DFT results

With PBEsol, we obtain for neutral arsenic on the aluminum site (As_Al) (next to 3 As and 1 P) in trigonal GaAl2PAs2 (P3m1) (24 atoms per supercell) an average outward breathing displacement of the defect's nearest neighbours of 0.108 Å and a maximum change in position of a host atom of 0.125 Å.

Calculations on a neutral barium-site vacancy (V_Ba) (10-fold site) in tetragonal Ba3GeO5 (I4/mcm) (36 atoms per supercell) with LDA yield an average outward breathing displacement of the defect's nearest neighbours of 0.205 Å and a maximum change in position of a host atom of 0.290 Å.

Calculations on neutral nitrogen on the carbon site (N_C) in cubic Cs2LiIrC6N6 (Fm-3m) (32 atoms per supercell) with PBEsol (remark: doubtful: the cell's symmetry or starting geometry may have kept it from a lower structure) yield an average outward breathing displacement of the defect's nearest neighbours of 0.038 Å and a maximum change in position of a host atom of 0.190 Å.

Calculations on a neutral tungsten-site vacancy (V_W) in tetragonal TaWMo (I4mm) (27 atoms per supercell) with r2SCAN yield an average outward breathing displacement of the defect's nearest neighbours of -0.024 Å and a maximum change in position of a host atom of 0.081 Å.

With PBEsol, we obtain for neutral scandium on the yttrium site (Sc_Y) (site 3 of 3) in monoclinic Y3Sc2InN6 (Pm) (24 atoms per supercell) an average outward breathing displacement of the defect's nearest neighbours of -0.058 Å and a maximum change in position of a host atom of 0.072 Å.

Calculations on a neutral S vacancy (site 2 of 3) in ZrSnS3Se (P3m1) (24-atom cell) with PBE+D3(BJ) yield an average outward breathing displacement of the defect's nearest neighbours of 0.075 Å and a maximum change in position of a host atom of 0.075 Å.

With r2SCAN, we obtain for neutral tellurium on the germanium site (Te_Ge) in α-GeTe (32 atoms per supercell) an average outward breathing displacement of the defect's nearest neighbours of 0.130 Å and a maximum change in position of a host atom of 0.235 Å.

With r2SCAN, we obtain for a neutral germanium-site vacancy (V_Ge) (site 4 of 4) in trigonal ordered Sn0.75Si1.25GeC (P3m1) (48 atoms per supercell) an average outward breathing displacement of the defect's nearest neighbours of -0.332 Å and a maximum change in position of a host atom of 0.362 Å.